formula & symmetry & case & functional & remark & computed band gap [eV] & observed \\
\hline
Zn2Sn2Sb3As & C2 & - & HSE & - & 0.46 & - \\
cubic cadmium telluride & - & start: r²SCAN & GW (G0W0 from r2SCAN) & - & 1.80 & band gap 1.44 eV (cubic, direct) \\
LaNa$_3$O$_3$ & No. 221 & - & HSE & - & 2.32 & - \\
WTiTlO$_5$F & No. 46 & - & HSEsol & - & 4.32 & - \\
SrGe4O9 & P321 & - & HSEsol & - & 5.36 & - \\
marcasite iron disulfide & - & - & HSE & - & 2.24 & - \\
LuKO$_2$ & No. 166 & - & HSE & - & 5.45 & - \\
ReLa$_2$O$_5$ & No. 87 & - & HSE & - & 2.13 & - \\
MgBeSi2P4 & I-4 & - & DD-r2SCANH & - & 2.15 & - \\
Ga$_4$CdP$_4$S & No. 8 & - & HSE06+D3 & - & 2.50 & - \\
Pb(SCN)2 & C2/c & - & HSE & - & 3.40 & - \\
Cd3O2S & Cc & - & HSE06 with spin-orbit coupling & - & 1.14 & - \\
In$_4$GeSb$_2$Te & No. 121 & - & r²SCAN & without spin-orbit coupling & 0.06 & - \\
vysotskite (palladium sulfide) & - & - & HSE06 with spin-orbit coupling & - & 0.86 & band gap 1.6 eV \\
AlCo$_6$Ge & No. 123 & - & GGA-PBEsol & - & 0.00 & - \\
Bi2MgTe4 & R-3m & - & HSE & - & 1.01 & - \\